Task: estimate the r²SCAN+SOC result for monoclinic FeRbP2O7 (space group P21/c, #14).
Answer: iron orbital moment m_orb for the [1 0 0.40] spin direction 0.013 μ_B and iron orbital moment m_orb for the [−0.21 0 1] spin direction 0.013 μ_B

Task: estimate the r²SCAN+SOC result for orthorhombic Ti4Mg (space group Immm, #71).
Answer: magnetocrystalline anisotropy energy per unit volume 0.014 MJ/m³ and magneto-crystalline anisotropy energy E_MCA 0.0039 meV per magnetic atom

Task: estimate the r2SCAN result for monoclinic HgK2F5 (space group C2/c, #15).
Answer: EFG Vzz (Hg) -14.0 ×10²¹ V/m² and quadrupole asymmetry parameter for mercury 0.74

Task: estimate the r²SCAN+rVV10 result for orthorhombic In3Bi2S7 (space group Cmc21, #36).
Answer: per-axis rms displacement of Bi atoms from equilibrium at 0 K 0.039 Å, per-axis rms displacement of In atoms from equilibrium at 0 K 0.046 Å and per-axis rms displacement of S atoms from equilibrium at 0 K 0.059 Å

Task: estimate the r2SCAN result for the 193Ir Mössbauer spectrum of rhombohedral AgIr2Sc4 (space group R-3m, #166).
Answer: Ir quadrupole splitting 0.61 mm/s, EFG Vzz (Ir) 3.99 ×10²¹ V/m² and quadrupole asymmetry parameter for iridium 0.00

Task: estimate the r²SCAN+rVV10 shifted to the HSE06 gap result for C10H10Br2Cl4CuN2 (space group C2/c).
Answer: photon energy hν at the 10 per micron onset of direct absorption 4.91 eV

Task: estimate the r²SCAN+SOC result for orthorhombic CoZr3C (space group Cmcm, #63).
Answer: orbital moment μL of Co for spins parallel to the c axis 0.053 μ_B

Q: What does r2SCAN give for monoclinic AuPd8As2 (space group C2/m, #12)?
A: The EFG Vzz (Au) is 1.93 ×10²¹ V/m², the quadrupole asymmetry parameter for gold is 0.77, the Au quadrupolar coupling constant CQ (absolute value) is 25.6 MHz and the max. NQR freq. (Au) is 14.0 MHz.

Q: What does r2SCAN give for monoclinic IrRu3V2 (space group P2/m, #10)?
A: The quadrupole asymmetry parameter for vanadium is 0.10, the EFG Vzz (Ir) is -11.3 ×10²¹ V/m² and the quadrupole asymmetry parameter for iridium is 0.12.

Task: estimate the r²SCAN+SOC result for CaBi2MnO6 (space group R3).
Answer: magnetocrystalline anisotropy energy per unit volume 0.094 MJ/m³ and magneto-crystalline anisotropy energy E_MCA 0.078 meV per magnetic atom

Q: What does r²SCAN+SOC give for MoMn4Ru (space group F-43m)?
A: The mL(Mn) with spins along the a direction is 0.022 μ_B and the m_orb(Mn) for M ∥ b is 0.017 μ_B.

Task: estimate the r²SCAN with HSE06 band edges result for a copper interstitial in monoclinic HfO2 (remark: further charges may be stable).
Answer: E(+3/+2) - E_VBM 1.02 eV

Q: What does r2SCAN give for monoclinic Sn4IrRh2 (space group C2/m, #12)?
A: The EFG Vzz (Ir) is 12.1 ×10²¹ V/m², the quadrupole asymmetry parameter for iridium is 0.22, the Ir quadrupolar coupling constant CQ (absolute value) is 239 MHz and the max. NQR freq. (Ir) is 120 MHz.

Q: What does HSE06+SOC give for conduction-band electrons in orthorhombic Y2P4O13 (space group C2221, #20)?
A: The thermopower S with 1e+21 carriers/cm³ at room temperature is 2 uV/K.

Task: estimate the r2SCAN result for monoclinic TiPdMnSe4 (space group Cm, #8).
Answer: r.m.s. amplitude of vibration of manganese parallel to the a axis at 298 K 0.107 Å, b-axis RMS displacement of Mn at 298 K 0.113 Å, rms displacement of Mn along c at 298 K 0.113 Å, r.m.s. amplitude of vibration of palladium parallel to the a axis at 298 K 0.117 Å, b-axis RMS displacement of Pd at 298 K 0.113 Å and rms displacement of Pd along c at 298 K 0.112 Å

Q: What does r2SCAN give for triclinic Au2CuPS4 (space group P1, #1)?
A: The per-axis rms displacement of Cu atoms from equilibrium at 0 K is 0.057 Å, the per-axis rms displacement of Au atoms from equilibrium at 0 K is 0.041 Å, the per-axis rms displacement of P atoms from equilibrium at 0 K is 0.047 Å and the per-axis rms displacement of S atoms from equilibrium at 0 K is 0.053 Å.

Task: estimate the r²SCAN+U+rVV10 result for monoclinic TiMn2O6 (space group C2/m, #12).
Answer: Néel point 48 K, maximum spin-wave velocity 1.6 km/s and minimum spin-wave velocity 0.31 km/s

Task: estimate the r²SCAN+SOC result for tetragonal Al4Ni15Mn (space group P4/mmm, #123).
Answer: orbital moment μL of Mn for spins parallel to the c axis 0.012 μ_B and mL(Mn) with spins along the a direction 0.013 μ_B

Q: What does r2SCAN give for VRh2Pt6 (space group C2/m)?
A: The Curie point temperature is 166 K, the mean-field transition temperature TMF is 183 K, the θCW is 183 K, the bandwidth of the spin-wave dispersion is 135 meV, the Dsw is 835 meV Å² and the exchange stiffness parameter is 3.2 pJ/m.

Task: estimate the r²SCAN with HSE06 band edges result for oxygen-site fluorine in orthorhombic Ti3Ba4O10 (space group Fmm2, #42) (Wyckoff site 8c, atomic coordinates 0, 0.2, 0.52) (remark: further charges may be stable).
Answer: E_CBM - E(+1/0) 0.38 eV

Q: What does r²SCAN+rVV10 with HSE06 band edges give for interstitial Cu in Au2(SeO3)2(SeO4) (space group Cmc21) (in equilibrium with the phases into which the crystal would decompose) (remark: further charges may be stable)?
A: The defect formation energy ΔHD,q (q = +1, EF = EV) is -0.14 eV.

Q: What does r2SCAN give for NZP-type KZr2P3O12 (300 K)?
A: The lattice thermal conductivity (κl) along [100] is 1.6 W/m·K, the lattice thermal conductivity along the b axis is 1.6 W/m·K and the κL,c is 1.4 W/m·K.

Q: What does r2SCAN give for the 193Ir Mössbauer spectrum of trigonal IrFeMgO6 (space group P-31c, #163)?
A: The Ir quadrupole splitting is 2.10 mm/s, the EFG Vzz (Ir) is 13.6 ×10²¹ V/m² and the quadrupole asymmetry parameter for iridium is 0.00.

Q: What does r²SCAN with HSE06 band edges give for interstitial Zn in BaZnP2O7 (space group P-1) (in the growth that favours it most) (remark: further charges may be stable)?
A: The defect formation energy ΔHD,q (q = +1, EF = EV) is -0.08 eV.

Task: estimate the r2SCAN result for monoclinic ScLaGe2O7 (space group C2, #5).
Answer: per-axis rms displacement of La atoms from equilibrium at 0 K 0.035 Å, per-axis rms displacement of Sc atoms from equilibrium at 0 K 0.041 Å, per-axis rms displacement of Ge atoms from equilibrium at 0 K 0.035 Å and per-axis rms displacement of O atoms from equilibrium at 0 K 0.059 Å

Task: estimate the r²SCAN+SOC result for cubic AlIrCrTi (space group F-43m, #216).
Answer: magnetocrystalline anisotropy energy per unit volume -0.28 MJ/m³ and magneto-crystalline anisotropy energy E_MCA -0.098 meV per magnetic atom

Task: estimate the r2SCAN result for orthorhombic FeSrBaO4 (space group Cmcm, #63).
Answer: mean-field transition temperature TMF 748 K and θCW 746 K

Q: What does r²SCAN+SOC give for FeNi2P (space group Pnma)?
A: The magnetocrystalline anisotropy energy per unit volume is 0.014 MJ/m³ and the magneto-crystalline anisotropy energy E_MCA is 0.0039 meV per magnetic atom.

Task: estimate the r²SCAN+U result for Zn2NiV3O8 (space group C2).
Answer: r.m.s. amplitude of vibration of zinc parallel to the a axis at 298 K 0.074 Å, b-axis RMS displacement of Zn at 298 K 0.074 Å, rms displacement of Zn along c at 298 K 0.073 Å, r.m.s. amplitude of vibration of nickel parallel to the a axis at 298 K 0.070 Å, b-axis RMS displacement of Ni at 298 K 0.070 Å and rms displacement of Ni along c at 298 K 0.065 Å

Q: What does r2SCAN give for orthorhombic ZnPtBa2 (space group Amm2, #38)?
A: The EFG Vzz (Pt) is 17.4 ×10²¹ V/m² and the quadrupole asymmetry parameter for platinum is 0.85.

Q: What does r²SCAN+SOC give for tetragonal CoMoNb2 (space group P4/mmm, #123)?
A: The magnetocrystalline anisotropy energy per unit volume is -0.0050 MJ/m³ and the magneto-crystalline anisotropy energy E_MCA is -0.0020 meV per magnetic atom.

Q: What does r2SCAN give for monoclinic RuRb2F8 (space group C2/m, #12)?
A: The energy separation to the next valence band of the same spin is 0.00 eV and the ΔE to VB top of opposite spin is 0.17 eV.